Calculated properties

gaseous Fe(CO)3(NCMe) (name: (acetonitrile)tricarbonyliron) was studied in r2SCAN-D4//ωB97X-D3(BJ) (remark: not checked against measurements; the double hybrid and the other functionals disagree), where its vertical detachment energy of the isomerized anion equals 2.54 eV.